DFT results

monoclinic ordered Ge0.5Si2.5N4 (Pm, no. 6), +2% [010] uniaxial strain / DFT (PBEsol) / hole mass (harmonic mean over directions) 1.026 m_e / uniaxial stress, positive in tension 8.939 GPa
rhombohedral InCuAsCl (R3m, no. 160), in the unit cell of CuGaAsCl / r2SCAN+D3(BJ) (remark: doubtful) / density of states within about 0.2 eV of the Fermi level 0.423 states/eV per atom
orthorhombic ordered Cs0.75Rb0.25Cl (Cmmm, no. 65), ordered Cmmm structure with 33% unlike-atom pairs / DFT (PBE) / volume 36 Å³ per atom
tetragonal Tl2Ni3CrSe4 (P-4m2, no. 115), +1% [001] uniaxial strain / DFT (PBE) / volume 22 Å³ per atom
CoNiCu2 (P3m1), -2.4% biaxial strain in the (0001) plane / r2SCAN meta-GGA / calculated band gap 0.0 eV
orthorhombic ordered Hf0.25Zr0.5Ti0.25Si2 (Amm2, no. 38) / MACE-MPA-0 (machine-learned potential) / shear modulus (Hill average) 100.8 GPa / Young's modulus (Hill average) 244.9 GPa
trigonal MoHfCN (P3m1, no. 156), -3% (0001) biaxial strain / PET-OMat-S (machine-learned potential) / energy relative to the unstrained cell 43.63 meV/atom / mean in-plane stress, positive in tension -21.38 GPa
orthorhombic ZrSi2 (Fddd, no. 70) / DFT (PBEsol) (remark: doubtful: it includes the strain energy of another functional's geometry) / energy relative to the Cmcm structure 91.99 meV/atom
trigonal CuCo2Ti (P3m1, no. 156) / DFT (PBE) / calculated band gap 0.0 eV
WHfO4 (Cmmm), on the lattice of WRuO4 / DFT (PBE) / density of states within about 0.2 eV of the Fermi level 0.536 states/eV per atom
Na3Li3CdBr8 (C2/m), +1.5% biaxial strain in the (100) plane / PW91 / mean electron effective mass 0.40 electron masses
monoclinic Nb3Ti2HfN6 (C2/m, no. 12), +1% [001] uniaxial strain / SevenNet-0 (machine-learned potential) / energy relative to the unstrained cell 0.640 meV/atom / uniaxial stress, positive in tension 1.944 GPa
In3PAs2 (Imm2) / DFT-LDA (remark: doubtful) / shear modulus (Hill average) 27.66 GPa / Young's modulus (Hill average) 72.40 GPa / Poisson's ratio (Hill average) 0.309 / Vickers hardness (empirical estimate) 4.177 GPa / longitudinal speed of sound in a polycrystal 4.284 km/s / transverse speed of sound in a polycrystal 2.254 km/s
cubic ordered In0.75Ga0.25P (P-43m, no. 215), -2% (001) biaxial strain / DFT (PBEsol) / mean electron effective mass 0.07 electron masses
orthorhombic ordered TiGe0.5Si1.5 (C222, no. 21), +1.5% [001] uniaxial strain / r2SCAN meta-GGA (remark: doubtful: the average over energy may be far from the value at the Fermi level itself, and can even change the other way) / density of states within about 0.4 eV of the Fermi level 0.348 states/eV per atom
hexagonal GaS (P6_3mc, no. 186), shear strain of +2.25% between the [1-100] and [11-20] directions / PBE+D3(BJ) / mean distance to the nearest neighbour 2.335 Å / shortest distance from S to its first shell of neighbours 2.334 Å / longest distance from S to its first shell of neighbours 2.348 Å